amorphous Cu64P23Ti13
functional: r2SCAN
remark: a learned potential made the glass; the alloy has partly unmixed
ρ$_{KG}$(300 K): 211 micro-ohm cm

melt-quenched amorphous Ni$_{59}$Zr$_{34}$Cu$_7$
functional: r2SCAN
remark: a learned potential made the glass
ρ$_{KG}$(300 K): 169 micro-ohm cm

amorphous Ti43Zr30Si27
functional: r2SCAN
remark: a learned potential made the glass
ρ$_{KG}$(300 K): 199 micro-ohm cm

melt-quenched amorphous W$_{48}$Zr$_{38}$Al$_{14}$
functional: r2SCAN
remark: a learned potential made the glass
ρ$_{KG}$(300 K): 161 micro-ohm cm